According to PET-OMAD-S (machine-learned potential), ScZrTiNbC<sub>4</sub> [#74] has a shear modulus (Hill average) of 151.9 GPa, a Young's modulus (Hill average) of 371.6 GPa, a highest zone-centre vibration of the computed cell of 715.7 cm⁻¹, an energy of mixing from ScZr2NbC4 and ScTi2NbC4 in the Imma structure of 37.32 meV/atom, a Poisson's ratio (Hill average) of 0.223 and a longitudinal speed of sound in a polycrystal of 8.487 km/s.
According to HSE06, the As<sub>O</sub> defect (6-fold site) in Ba<sub>3</sub>SrNb<sub>2</sub>O<sub>9</sub> [#164] (1 of 18 replaced) has a computed gap between filled and empty levels of 0.000 eV.
At the HSE06 level, the V<sub>Hf</sub>[0] defect in HfIr<sub>3</sub>B<sub>4</sub> [#147] (48-atom supercell) shows a density of states within about 0.4 eV of the Fermi level of 0.136 states/eV per atom.
At the HSE06 level, a (001) slab of sodium monophosphide [#19] (15.1-Å-thick slab) shows a surface energy of 0.3 J/m².
At the TM level, a neutral Li interstitial in CsRbPdS2 [Imm2] (35-atom cell, from the pure elements) (remark: doubtful: it includes the strain energy of another functional's geometry) shows a formation energy of 0.5 eV.
At the PBEsol level, Hf<sub>2</sub>CSe [#160] shows a density of states within about 0.4 eV of the Fermi level of 0.166 states/eV per atom.
At the PBEsol level, a (11-20) slab of zeta-Ti<sub>4</sub>N<sub>3</sub> (7.4-Å-thick slab) shows a surface energy of 2.9 J/m².
At the HSE12s level, a (100) slab of Co<sub>4</sub>PtNi<sub>8</sub> [#12] (11.7-Å-thick slab) shows a density of states within about 0.2 eV of the Fermi level of 0.209 states/eV per atom and a spin polarisation near the Fermi level of 18.27 %.
According to LDA, the Al<sub>Ge</sub>[0] defect in Zr<sub>3</sub>CuAl<sub>3</sub>Ge<sub>2</sub> [#189] (27-atom supercell) has a density of states within about 0.4 eV of the Fermi level of 0.411 states/eV per atom.
At the HSE03 level, Y<sub>6</sub>BS<sub>5</sub> [#12] shows a density of states within about 0.4 eV of the Fermi level of 0.292 states/eV per atom.
According to r2SCAN, Hf<sub>3</sub>MoN<sub>4</sub> [#12] has a volume of 11 Å³ per atom.
At the M06-2X level, Hg substituting for Cd in Cd2GeAs4 [Pnma] (1 in 8) shows a computed widest gap near the Fermi level of 2.843 eV and a computed gap between filled and empty levels of 2.843 eV.
At the TPSS level, the O<sub>i</sub>[0] defect in Zr<sub>5</sub>In<sub>3</sub> [#193] (supercell of 32 atoms, under indium-rich conditions) (remark: doubtful: it includes the strain energy of another functional's geometry) shows a formation energy of -5.8 eV.
At the r2SCAN+D4+SOC level, the V<sub>P</sub>[0] defect (site 3 of 3) in ordered InP<sub>0.375</sub>Sb<sub>0.625</sub> [#160] (48-atom supercell, referenced to the pure elements) (remark: doubtful: it includes the strain energy of another functional's geometry) shows a formation energy of 2.7 eV.
At the LDA level, a (11-20) slab of TiPdGe [#187] (4.3-Å-thick slab) shows a work function of 4.9 eV.
According to r2SCAN+D4, ytterbium dibromide [#61] has a computed widest gap near the Fermi level of 1.121 eV and a computed gap between filled and empty levels of 1.121 eV.